DFT results

We ran HSE06 hybrid DFT on LiY2AuO2Te2 in P-4m2 and found that its calculated VBM–CBM gap is 1.39 eV.
We ran vdW-DF2 on Mg4MnSe2Te3 in Imm2 (on the lattice of Cd4MnSe2Te3) and found that its total magnetic moment per atom is 0.50 μB per atom.
When tetragonal AgCaAsS4 in I-4 is calculated with r2SCAN meta-GGA, the lowest zone-center optical phonon frequency (negative if imaginary) is 46.78 cm^-1, the mean electronic dielectric constant ε_∞ is 5.301, the directionally averaged long-wavelength refractive index is 2.302 and the birefringence (n_e − n_o) is -0.215.
We ran GGA-PBEsol on rhombohedral ordered In0.6Ga0.4P0.4Sb0.6 in R3m and found that its bulk modulus K is 52 GPa.
When TaV3CN3 in P4mm (on the lattice of TaNb3CN3) is calculated with r2SCAN meta-GGA (remark: doubtful), the total magnetic moment per atom is 0.31 μB per atom.
When monoclinic Zn7Se2Te5 in C2/m is calculated with GGA-PBEsol, the lowest zone-center optical phonon frequency (negative if imaginary) is -83.61 cm^-1.
We ran MACE-MPA-0 (machine-learned potential) on orthorhombic MgPt2Ni in Cmmm (+6.75% shear, axes [010] and [100]) (remark: without LO-TO splitting) and found that its highest Γ-point phonon frequency is 334 cm^-1.
We ran HSE06 hybrid DFT on tetragonal SrCaZnN2 in I4mm and found that its volume is 17.7 A^3/atom.
When trigonal NaMgCuF6 in P312 is calculated with GGA-PBEsol, the formation energy from the elements is -2.42 eV atom⁻¹.
When rhombohedral Na2PbSnCl6 in R3 (-3% strain along the [0001] axis, no transverse cell relaxation) is calculated with r2SCAN meta-GGA, the mean NN distance is 2.725 angstrom, the minimum first-shell distance around Cl is 2.710 angstrom and the distance from chlorine to the furthest atom in its first coordination sphere is 3.019 angstrom.
We ran HSE06 hybrid DFT on trigonal Ag3Ga2 in P-3m1 and found that its DOS near E_F (about ±0.2 eV) is 0.200 states/eV per atom.
We ran PET-OMAD-S (machine-learned potential) on BeSiP2 in I-42d (remark: without LO-TO splitting) and found that its highest Γ-point phonon frequency is 601 cm^-1.
We ran GGA-PBEsol on rhombohedral ordered PbS0.5Se0.5 in R-3m (remark: without LO-TO splitting) and found that its highest Γ-point phonon frequency is 189 cm^-1.
When HfZr2S3Se3 in P3m1 is calculated with HSE06+D3(BJ), the formation energy from the elements is -1.71 eV atom⁻¹.
When tetragonal Ti3Ni2Ga in P4/mmm (same cell size and shape as Sc3Ni2Ga) is calculated with r2SCAN meta-GGA, the total magnetic moment per atom is 0.55 μB per atom.
We ran HSE06 hybrid DFT on rhombohedral MgCd2Zn4O7 in R3m and found that its calculated VBM–CBM gap is 1.69 eV.
We ran r2SCAN meta-GGA on tetragonal ordered Ga0.5Al0.5P in I-42d (biaxially strained by +3% in the (001) plane, cell otherwise fixed) and found that its mean NN distance is 2.412 angstrom, its minimum first-shell distance around Al is 2.412 angstrom and its distance from aluminum to the furthest atom in its first coordination sphere is 2.412 angstrom.
We ran DFT-LDA on CaCAs2 in R-3m and found that its calculated smallest direct gap is 0.475 eV.
We ran PBEsol+DMFT on HfFeNiSi2 in I-4m2 (-2.4% uniaxial strain along [001]) and found that its calculated VBM–CBM gap is 0.00 eV.
When tetragonal Sc3AuGa2 in P4/mmm is calculated with MS2, the DOS near E_F (about ±0.2 eV) is 0.638 states/eV per atom.
We ran vdW-DF3-opt2 on KRhSe2 in R-3m and found that its hole effective mass (harmonic mean over directions) is 1.181 m₀.
We ran r2SCAN meta-GGA on tetragonal LaRuIrGa2 in I-4m2 and found that its formation energy from the elements is -0.68 eV atom⁻¹.
When SrAg4P2 in R-3m is calculated with HSE06 hybrid DFT, the lowest zone-center optical phonon frequency (negative if imaginary) is 41.07 cm^-1.
When orthorhombic GaAl2P3 in Imm2 is calculated with r2SCAN meta-GGA, the distance from phosphorus to the furthest atom in its first coordination sphere is 2.368 angstrom.
We ran GGA-PBEsol on monoclinic Ti4PAsBiSb in P2/m and found that its bulk modulus K is 109 GPa.
When trigonal PbGe5 in P3m1 is calculated with GGA-PBEsol, the volume is 25.7 A^3/atom.
We ran r2SCAN meta-GGA on tetragonal Pt2Si ((100) biaxial strain, ε = +2.4%) and found that its lowest zone-center optical phonon frequency (negative if imaginary) is 121.7 cm^-1.
When Ag2CdZn3AlGaS8 in P1 is calculated with r2SCAN meta-GGA, the formation energy from the elements is -0.87 eV atom⁻¹.
We ran N12-SX on ZnZr2Ti in P4/mmm and found that its calculated VBM–CBM gap is 0.00 eV.
When PbTiTeO6 in P312 is calculated with GGA-PBEsol, the lowest zone-center optical phonon frequency (negative if imaginary) is 59.19 cm^-1, the mean electronic dielectric constant ε_∞ is 5.251 and the directionally averaged long-wavelength refractive index is 2.291.
We ran MACE-MPA-0 (machine-learned potential) on monoclinic LaHgHfBi3 in P21/m and found that its bulk modulus K is 51 GPa.
We ran GGA-PBEsol on Ca2TeH2 in I4/mmm and found that its C13 is 26.21 GPa, its C33 is 61.42 GPa, its C44 is 27.83 GPa, its Poisson's ratio from the Hill-averaged bulk and shear moduli is 0.235, its longitudinal sound velocity v_l (polycrystalline) is 4.723 km/s and its isotropic aggregate V_S is 2.781 km/s.